With GGA-PBE, we obtain for Pt₂Ge in Pnma a volumetric mass density of 16.09 g/cm^3, a mean nearest-neighbour (NN) spacing of 2.478 Å, an a of 6.751 Å, a lattice parameter b of 3.478 Å, a cell length c of 8.134 Å and a mean Pt-site bond distance (CN = 13) of 2.937 Å.
Calculations on HgBe₃S₂Se₂ in P3m1 with GGA-PBEsol yield a volumetric mass density of 5.176 g/cm^3, a mean nearest-neighbour (NN) spacing of 2.179 Å, an a of 3.671 Å, a cell length c of 12.37 Å and a mean Be-site bond distance (CN = 4) of 2.205 Å.
With GGA-PBEsol, we obtain for MgZn₂Te₃ in P3m1 a volumetric mass density of 5.015 g/cm^3, a mean nearest-neighbour (NN) spacing of 2.661 Å, an a of 4.361 Å, a cell length c of 21.63 Å and a mean Te-site bond distance (CN = 4) of 2.683 Å.
With GGA-PBEsol, we obtain for KScTi₂O₆ in Amm2 a volumetric mass density of 3.930 g/cm^3, a mean nearest-neighbour (NN) spacing of 1.956 Å, an a of 7.619 Å, a lattice parameter b of 5.404 Å, a cell length c of 5.661 Å and a mean Ti-site bond distance (CN = 6) of 1.963 Å.
Calculations on NaSr₂AsI₂ in P6̄m2 with GGA-PBEsol yield a volumetric mass density of 4.200 g/cm^3, a mean nearest-neighbour (NN) spacing of 3.170 Å, an a of 4.432 Å, a cell length c of 12.25 Å and a mean Na-site bond distance (CN = 6) of 3.266 Å.
With GGA-PBE, we obtain for ZrSi2 in Fddd a volumetric mass density of 4.899 g/cm^3, a mean nearest-neighbour (NN) spacing of 2.662 Å, an a of 5.115 Å, a lattice parameter b of 8.697 Å, a cell length c of 8.985 Å and a mean Zr-site bond distance (CN = 10) of 2.842 Å. In experiments on ZrSi2 (orthorhombic, Cmcm), the density is 4.88 g/cm³ (theoretical density).
Calculations on Sn6C5Ge in P3m1 with r2SCAN+rVV10 yield a volumetric mass density of 6.629 g/cm^3, a mean nearest-neighbour (NN) spacing of 2.222 Å, an a of 3.646 Å and an average distance from the Sn site to its first coordination shell of 2.211 Å.
With PBE+D3(BJ), we obtain for AuO2 in P42/mnm a volumetric mass density of 10.50 g/cm^3, a mean nearest-neighbour (NN) spacing of 2.029 Å, an a of 4.609 Å, a cell length c of 3.411 Å and a shortest Au–X distance (X any atom) of 2.029 Å.
Calculations on Al7P2As5 in R3m with r²SCAN yield a volumetric mass density of 3.343 g/cm^3, a mean nearest-neighbour (NN) spacing of 2.419 Å, an a of 3.974 Å, a cell length c of 68.15 Å and a mean Al-site bond distance (CN = 4) of 2.434 Å.
With r²SCAN, we obtain for K₅CuSe₃ in P6̄2m a volumetric mass density of 2.575 g/cm^3, a mean nearest-neighbour (NN) spacing of 2.885 Å, an a of 8.706 Å, a cell length c of 4.872 Å and a mean Cu-site bond distance (CN = 3) of 2.414 Å.
With GGA-PBEsol, we obtain for PtNiSi4 in R-3m a volumetric mass density of 6.952 g/cm^3, a mean nearest-neighbour (NN) spacing of 2.365 Å, an a of 3.955 Å, a cell length c of 38.73 Å and a mean Pt-site bond distance (CN = 8) of 2.474 Å.
With GGA-PBE, we obtain for CSnO₄ in R3̄m (under 8 GPa) a volumetric mass density of 3.381 g/cm^3, a mean nearest-neighbour (NN) spacing of 1.613 Å and a mean Sn-site bond distance (CN = 4) of 1.944 Å.
With r²SCAN, we obtain for PbSi₂CGe₂ in Cm a volumetric mass density of 5.953 g/cm^3, a mean nearest-neighbour (NN) spacing of 2.200 Å, an a of 13.15 Å, a lattice parameter b of 3.134 Å, a cell length c of 6.036 Å and a conventional-cell β of 109.5 degrees.
Calculations on ordered Ta₀.₅Nb₀.₅C in P4/mmm with GGA-PBE yield a volumetric mass density of 10.99 g/cm^3, a mean nearest-neighbour (NN) spacing of 2.234 Å, an a of 3.173 Å, a cell length c of 4.469 Å and a mean C-site bond distance (CN = 6) of 2.241 Å.
Calculations on AuNiSn₂ in P3m1 with GGA-PBE yield a volumetric mass density of 10.06 g/cm^3, a mean nearest-neighbour (NN) spacing of 2.649 Å, an a of 4.164 Å, a cell length c of 16.26 Å and a mean Ni-site bond distance (CN = 8) of 2.654 Å.
Calculations on CdSnSe₂ in P4/nmm with rev-vdW-DF2 yield a volumetric mass density of 4.900 g/cm^3, a mean nearest-neighbour (NN) spacing of 2.791 Å, an a of 5.223 Å, a cell length c of 9.664 Å and a mean Se-site bond distance (CN = 4) of 2.791 Å.
With GGA-PBEsol, we obtain for L12 FePt3 in Pm-3m (remark: not the ground state) a volumetric mass density of 18.55 g/cm^3, a mean nearest-neighbour (NN) spacing of 2.728 Å, an a of 3.857 Å and a mean Fe-site bond distance (CN = 12) of 2.728 Å. When it is measured, the density is 18.42 g/cm³ (isoferroplatinum, calculated from X-ray cell) and a = 3.866 Å (isoferroplatinum).
With GGA-PBEsol, we obtain for ordered Ti₀.₈Zr₀.₂N in R3̄m a volumetric mass density of 5.984 g/cm^3, a mean nearest-neighbour (NN) spacing of 2.125 Å, an a of 3.021 Å, a cell length c of 37.15 Å and a mean Ti-site bond distance (CN = 6) of 2.116 Å.
With rVV10, we obtain for InCuSe in Pma2 a volumetric mass density of 5.753 g/cm^3, a mean nearest-neighbour (NN) spacing of 2.506 Å, an a of 7.590 Å, a lattice parameter b of 4.099 Å, a cell length c of 9.548 Å and an average distance from the Se site to its first coordination shell of 2.377 Å.
With GGA-PBE, we obtain for Sc₂BiAlO₆ in R3 a volumetric mass density of 5.724 g/cm^3, a mean nearest-neighbour (NN) spacing of 2.021 Å, an a of 5.394 Å, a cell length c of 14.57 Å and a mean Bi-site bond distance (CN = 6) of 2.439 Å.
Calculations on ordered In₀.₇₅Al₀.₂₅P₀.₅As₀.₅ in Amm2 (ordered Amm2 structure with 42% unlike-atom pairs) with r²SCAN yield a volumetric mass density of 4.729 g/cm^3, a mean nearest-neighbour (NN) spacing of 2.502 Å, an a of 4.174 Å, a lattice parameter b of 8.321 Å and a cell length c of 11.79 Å.
With GGA-PBE, we obtain for HgMgS2 in P3m1 a volumetric mass density of 4.797 g/cm^3, a mean nearest-neighbour (NN) spacing of 2.506 Å, an a of 4.148 Å, a cell length c of 6.713 Å and a mean Mg-site bond distance (CN = 4) of 2.489 Å.
Calculations on CdGeAs₂ in Aem2 with GGA-PBE yield a volumetric mass density of 5.253 g/cm^3, a mean nearest-neighbour (NN) spacing of 2.503 Å, an a of 8.510 Å, a lattice parameter b of 8.485 Å and a cell length c of 11.73 Å. When CdGeAs2 (chalcopyrite, I-42d) is measured, the density is 5.613 g/cm³ (X-ray).
With GGA-PBEsol, we obtain for ordered Sn₀.₃₇₅Si₀.₁₂₅Ge₀.₅ in P4̄3m (-1.2% isotropic strain within the (001) plane) a volumetric mass density of 5.355 g/cm^3, a mean nearest-neighbour (NN) spacing of 2.505 Å, a d_min(Si–first shell) of 2.438 Å, a longest Si–neighbour distance in the first coordination sphere of 2.438 Å and a strain component in the direction normal to (001) of 1.079 %.